Simulation summary

With DFT-r2SCAN, we obtain for Ca8Sn2Bi (space group C2/m) a total DOS at the Fermi energy calculated with SOC of 0.33 per eV per atom.